gaseous Y(iPr)Cl2 (name: dichloro(isopropyl)yttrium) was studied in ωB97M-V//ωB97X-D3(BJ), where its Y 5s weight in the excess-electron MO of the relaxed anion equals 40 %, its Y 4d weight in the excess-electron MO of the relaxed anion equals 30 %, its contribution from outside the free atoms' occupied shells to the extra electron's orbital in the optimised anion equals 24 % and its root-mean-square (RMS) radius of the orbital occupied by the extra electron in the geometry-optimized anion equals 2.3 Å. Within ωB97M-V//ωB97X-D3(BJ), gaseous Y(NH2)(NEtMe)2 (name: amidobis(ethylmethylamido)yttrium) is found to have an Y 5s weight in the excess-electron MO of the relaxed anion of 42 %, an Y 4d weight in the excess-electron MO of the relaxed anion of 21 %, a contribution from outside the free atoms' occupied shells to the extra electron's orbital in the optimised anion of 32 % and a root-mean-square (RMS) radius of the orbital occupied by the extra electron in the geometry-optimized anion of 2.9 Å.